DFT results

[r2SCAN with HSE06 band edges] 3C-silicon carbide, Sr_{Si}, at the chemical-potential limit giving the lowest formation energy, Δμ(Sr) = -0.48 eV, Δμ(Si) = -0.58 eV (elemental references) (remark: not converged with the cell's size; not checked against measurements): formation energy (charge +2, Fermi level at VBM) = 5.91 eV, formation energy (charge +1, Fermi level at VBM) = 6.56 eV, formation energy (charge 0, Fermi level at VBM) = 7.71 eV, formation energy (charge -1, Fermi level at VBM) = 9.41 eV, formation energy (charge -2, Fermi level at VBM) = 11.65 eV, formation energy with the Fermi level at midgap = 7.68 eV
[r2SCAN with HSE06 band edges] monoclinic ZrO2 (P21/c), Ti on Zr's site, in the growth that favours it most, with chemical potentials relative to the elements of -7.8 eV for Ti and -9.04 eV for Zr (remark: not checked against measurements): formation energy (charge 0, Fermi level at VBM) = 0.49 eV, formation energy (charge -1, Fermi level at VBM) = 4.52 eV, formation energy (charge -2, Fermi level at VBM) = 9.45 eV, formation energy with the Fermi level at midgap = 0.49 eV
[r2SCAN with HSE06 band edges] HfZrO4 (P-1), As on O's site, an ordered alloy, on the 2i site with 1 Hf + 2 Zr + 1 O neighbours at a mean 2.20 Å, in the growth that favours it most, with chemical potentials relative to the elements of 0 eV for As and -4.18 eV for O (remark: an unsure finite-size correction; not checked against measurements): formation energy (charge +5, Fermi level at VBM) = -7.64 eV, formation energy (charge +4, Fermi level at VBM) = -5.60 eV
[r2SCAN with HSE06 band edges] ceria (CeO2) (Fm-3m), Al on Ce's site, in the growth that favours it most, with chemical potentials relative to the elements of -6.62 eV for Al and -8.97 eV for Ce (remark: not checked against measurements): formation energy (charge +3, Fermi level at VBM) = 0.26 eV, formation energy (charge +2, Fermi level at VBM) = 0.89 eV, formation energy (charge +1, Fermi level at VBM) = 1.94 eV, formation energy (charge 0, Fermi level at VBM) = 4.16 eV, formation energy (charge -1, Fermi level at VBM) = 5.12 eV, formation energy with the Fermi level at midgap = 3.31 eV
[HSE06] wurtzite BeO (P63mc), S on O's site, with the pure elements as reservoirs (remark: not checked against measurements): formation energy (charge -2, Fermi level at VBM) = 24.15 eV
[HSE06] B3 aluminum antimonide, Cl_{i}, each chemical potential set to the energy per atom of the pure element (remark: a lower state may be missing; not converged with the cell's size; not checked against measurements): formation energy (charge +1, Fermi level at VBM) = 0.16 eV
[HSE06] ferroelectric lithium tantalate, Mo_{Li}, each chemical potential set to the energy per atom of the pure element (remark: a hybrid suits this metal reservoir poorly; not checked against measurements): formation energy (charge -1, Fermi level at VBM) = 9.06 eV
[r2SCAN+rVV10 with HSE06 band edges] wurtzite cadmium selenide, Sb_{Cd}, at the chemical-potential limit giving the lowest formation energy, Δμ(Sb) = 0 eV, Δμ(Cd) = -0.97 eV (elemental references) (remark: not checked against measurements): formation energy (charge +2, Fermi level at VBM) = -0.17 eV, formation energy (charge +1, Fermi level at VBM) = 0.01 eV, formation energy with the Fermi level at midgap = 0.80 eV
[r2SCAN with HSE06 band edges] beta-Si3N4 (P63/m), Gd on Si's site, in the growth that favours it most, with chemical potentials relative to the elements of -3.13 eV for Gd and -1.6 eV for Si (remark: not converged with the cell's size; the guest's 4f shell is frozen; not checked against measurements): formation energy (charge 0, Fermi level at VBM) = 5.29 eV, formation energy (charge -1, Fermi level at VBM) = 6.70 eV, formation energy with the Fermi level at midgap = 3.82 eV
[r2SCAN with HSE06 band edges] cubic zinc(II) selenide, H_{Se}, at the chemical-potential limit giving the lowest formation energy, Δμ(H) = -0.71 eV, Δμ(Se) = -1.7 eV (elemental references) (remark: not checked against measurements): formation energy (charge +1, Fermi level at VBM) = 0.84 eV, formation energy (charge -1, Fermi level at VBM) = 4.72 eV, formation energy (charge -2, Fermi level at VBM) = 7.79 eV, formation energy with the Fermi level at midgap = 2.05 eV
[r2SCAN with HSE06 band edges] hafnium dioxide (HfO2) (Pca21), Na_{Hf}, at the chemical-potential limit giving the lowest formation energy, Δμ(Na) = -2.32 eV, Δμ(Hf) = -9.15 eV (elemental references) (remark: not checked against measurements): formation energy (charge -1, Fermi level at VBM) = 6.17 eV, formation energy (charge -3, Fermi level at VBM) = 8.88 eV, formation energy with the Fermi level at midgap = -0.24 eV
[r2SCAN with HSE06 band edges] PZT 50/50 (Pb2ZrTiO6) (R3m), La_{Pb}, substitutional 3a site bonded to 9 O, mean bond length at the site 2.77 Å, chemical-potential limit that minimises the formation energy, μ_La − μ_La(elemental) = -6.03 eV, μ_Pb − μ_Pb(elemental) = 0 eV (remark: not checked against measurements): formation energy (charge +1, Fermi level at VBM) = -2.02 eV, formation energy with the Fermi level at midgap = -0.08 eV
[r2SCAN with HSE06 band edges] alpha-gallia (R-3c), B_{i}, dopant-favourable growth limit, μ_B − μ_B(elemental) = -1.53 eV (remark: a lower state may be missing; not checked against measurements): formation energy (charge +3, Fermi level at VBM) = -7.68 eV, formation energy (charge +1, Fermi level at VBM) = 1.04 eV, formation energy with the Fermi level at midgap = -0.72 eV
[r2SCAN with HSE06 band edges] HfSiO4 (I41/amd), B on O's site, in the growth that favours it most, with chemical potentials relative to the elements of -0.15 eV for B and -4.37 eV for O (remark: not checked against measurements): formation energy (charge +3, Fermi level at VBM) = -6.28 eV, formation energy (charge +2, Fermi level at VBM) = -2.71 eV, formation energy (charge +1, Fermi level at VBM) = 1.17 eV, formation energy (charge 0, Fermi level at VBM) = 5.70 eV, formation energy (charge -1, Fermi level at VBM) = 10.25 eV, formation energy (charge -2, Fermi level at VBM) = 15.52 eV
[r2SCAN+rVV10 with HSE06 band edges] zinc-blende InP (F-43m), interstitial Cr, in the growth that favours it most, with chemical potentials relative to the elements of -0.4 eV for Cr (remark: a lower state may be missing; the defect may not keep this charge in a larger cell; an unsure finite-size correction; not checked against measurements): formation energy (charge +3, Fermi level at VBM) = 0.95 eV
[r2SCAN+rVV10 with HSE06 band edges] rhombohedral molybdenum(IV) sulfide, Ru_{i}, dopant-favourable growth limit, μ_Ru − μ_Ru(elemental) = 0 eV (remark: a lower state may be missing; not checked against measurements): formation energy (charge +2, Fermi level at VBM) = 1.41 eV, formation energy (charge +1, Fermi level at VBM) = 1.80 eV, formation energy (charge 0, Fermi level at VBM) = 2.40 eV, formation energy (charge -1, Fermi level at VBM) = 3.53 eV, formation energy (charge -2, Fermi level at VBM) = 4.71 eV, formation energy with the Fermi level at midgap = 2.40 eV